Q: What does DFT (LDA) give for C9H4Cl3IO [P-1]?
A: The theoretical energy band gap is 3.37 eV.

Q: What does vdW-DF give for CrHf2Si2 [C2/m] (FM ordering)?
A: The magnetic moment is 0.23 μB/atom.

Task: estimate the DFT (LDA) result for Al6CoPtRh4 [P4/mmm].
Answer: magnetic moment 0.00 μB/atom

Q: What does AM05 give for MgSSeZn [R3m] ((10-10) in-plane biaxial strain of -2%)?
A: The strain energy per atom is 5.362 meV per atom and the average in-plane stress (tensile positive) is -1.879 GPa.

Q: What does LAK give for N4Sc3Zr [Pm-3m]?
A: The E_f is -2.08 eV per atom.

Q: What does EV93 give for CO2 [C2/c] (at 3 GPa)?
A: The CBM effective mass is 0.73 mₑ.

Task: estimate the DFT-PBEsol result for AlIn7N8 [Cm] (8 GPa).
Answer: theoretical direct band gap 0.146 eV

Q: What does r2SCAN+rVV10 give for CrMn3Ni2 [Amm2]?
A: The DOS within ~0.2 eV of E_F is 1.234 states/eV per atom.

Task: estimate the DFT (LDA) result for Cu2PdTe6 [P-31m].
Answer: DOS within ~0.2 eV of E_F 0.543 states/eV per atom

Task: estimate the DFT-r2SCAN result for CoGe2Ni2Ti [P4mm] (remark: doubtful).
Answer: E_f -0.29 eV per atom

Task: estimate the DFT-r2SCAN result for V5Cr3 [P4/mmm] (+2% uniaxial strain along [110]) (remark: doubtful: two programs disagree under PBEsol).
Answer: R(589 nm) 57.60 %, n at 589 nm 3.881, optical extinction coefficient at a wavelength of 589 nm 3.576, n at 193 nm 0.593 and optical extinction coefficient at a wavelength of 193 nm 2.422

Q: What does DFT-HSE06 give for CaAgBi [P63mc]?
A: The E_f is -0.65 eV per atom.